* Al(111)/LiZn(111) interface: r2SCAN+rVV10 interfacial work of separation 1.27 J m⁻², shortest interatomic distance across the interface 2.56 Å, contact potential difference Φ(Al) − Φ(LiZn) 1.15 eV
* MgMoN₂(10-12)/ZnAl₂Te₄(100) interface: r2SCAN+rVV10 interfacial work of separation 1.07 J m⁻², shortest interatomic distance across the interface 1.84 Å, interfacial dipole shift -0.925 eV
* F-43m AlP(110) on Pa-3 FeS2(100), fit 2: r2SCAN+rVV10 interfacial work of separation 1.20 J m⁻², shortest interatomic distance across the interface 2.32 Å, interfacial dipole shift 0.301 eV
* F-43m AlSb(110) on P4/nmm BiOF(001): r2SCAN+rVV10 interfacial work of separation 0.651 J m⁻², shortest interatomic distance across the interface 1.78 Å, interfacial dipole shift 1.38 eV
* Ir(111)/BiCuS₂(001) interface: r2SCAN+rVV10 (remark: this method failed a lab check: work of separation) interfacial work of separation 1.92 J m⁻²
* bilayer TaS2: r2SCAN+rVV10 (remark: this method failed a lab check: work of separation) work of adhesion 0.349 J m⁻²
* In(001)/PrCd(110) interface: r2SCAN+rVV10 interfacial work of separation 1.73 J m⁻², shortest interatomic distance across the interface 3.09 Å, contact potential difference Φ(In) − Φ(PrCd) 0.531 eV
* Nb₂O₅(001)/RuSb₂(010) interface: r2SCAN+rVV10 interfacial work of separation 0.302 J m⁻², shortest interatomic distance across the interface 2.09 Å, interfacial dipole shift 0.463 eV
* ZnO₂H₂(010)/WSe₂(0001) interface: r2SCAN+rVV10 interfacial work of separation 0.323 J m⁻², shortest interatomic distance across the interface 2.69 Å, interfacial dipole shift 0.646 eV
* R-3m NaHoS2(10-14) on I-42d CuGaSe2(110), fit 2: r2SCAN+rVV10 interfacial work of separation 0.603 J m⁻², shortest interatomic distance across the interface 2.31 Å, interfacial dipole shift -1.53 eV
* P6/mmm SrPd5(0001) on P-31m Ta2N(0001): r2SCAN+rVV10 interfacial work of separation 5.63 J m⁻², shortest interatomic distance across the interface 2.66 Å, contact potential difference Φ(SrPd₅) − Φ(Ta₂N) 0.209 eV
* NaYS₂(0001)/GaAs(111)B interface, coincidence cell 2: r2SCAN+rVV10 interfacial work of separation 0.799 J m⁻², shortest interatomic distance across the interface 2.29 Å, interfacial dipole shift -2.71 eV
* P42/nmc ZrO2(001) on Fm-3m BaS(100): r2SCAN+rVV10 interfacial work of separation 0.764 J m⁻², shortest interatomic distance across the interface 2.47 Å, interfacial dipole shift 1.75 eV
* ScAl₃N₄(010) [wurtzite (11-20)]/SnWO₄(010) interface: r2SCAN+rVV10 interfacial work of separation 0.998 J m⁻², shortest interatomic distance across the interface 1.98 Å, interfacial dipole shift 0.493 eV
* I4/mcm Fe2B(001) on Pm-3m HoTl(100), fit 2: r2SCAN+rVV10 interfacial work of separation 4.25 J m⁻², shortest interatomic distance across the interface 2.70 Å, contact potential difference Φ(Fe₂B) − Φ(HoTl) 2.05 eV
* GaP(110)/PrNbO₄(010) interface: r2SCAN+rVV10 interfacial work of separation 0.633 J m⁻², shortest interatomic distance across the interface 2.03 Å, interfacial dipole shift 1.05 eV
* CuAl(11-2)/HfB₂(10-11) interface: r2SCAN+rVV10 interfacial work of separation 3.24 J m⁻², shortest interatomic distance across the interface 2.12 Å, contact potential difference Φ(CuAl) − Φ(HfB₂) 0.0390 eV
* BaI₂(100)/AlGaN₂(100) [wurtzite (11-20)] interface: r2SCAN+rVV10 interfacial work of separation 0.459 J m⁻², shortest interatomic distance across the interface 2.77 Å, interfacial dipole shift 0.157 eV
* InBi(102)/Ru(0001) interface, coincidence cell 2: r2SCAN+rVV10 interfacial work of separation 2.39 J m⁻², shortest interatomic distance across the interface 2.71 Å, contact potential difference Φ(InBi) − Φ(Ru) -1.07 eV
* R-3m Sb(0001) on I41/amd ThSiO4(100): r2SCAN+rVV10 (remark: this method failed a lab check: work of separation) interfacial work of separation 0.412 J m⁻²
* MnAl(201)/CaP(10-10) interface: r2SCAN+rVV10 (remark: this method failed a lab check: work of separation) interfacial work of separation 2.01 J m⁻²
* Pm-3m AuZn(100) on R-3m Sb2Te2Se(0001): r2SCAN+rVV10 (remark: this method failed a lab check: work of separation) interfacial work of separation 0.640 J m⁻²
* I4/mmm In(101) on Fm-3m DyH2(110), fit 4: r2SCAN+rVV10 interfacial work of separation 1.42 J m⁻², shortest interatomic distance across the interface 3.16 Å, contact potential difference Φ(In) − Φ(DyH₂) 2.22 eV
* F-43m DyNiSb(110) on P42/mnm SnO2(110): r2SCAN+rVV10 interfacial work of separation 1.84 J m⁻², shortest interatomic distance across the interface 2.13 Å, interfacial dipole shift -1.94 eV